First-principles data

[DFT (r2SCAN)] tetragonal Nb2LaLi2O7 in I4/mmm: transport spin polarisation Pt (negative for minority spin) = 0.00 %, smallest unscreened plasma frequency for any polarisation direction = 0.10 eV, maximum plasma frequency over all directions = 3.25 eV, resistivity–MFP product = 39.4 10⁻¹⁶ Ω m², ρλ along the best axis = 26.3 10⁻¹⁶ Ω m², rms group velocity of electrons at the Fermi energy = 5.67 10⁵ m/s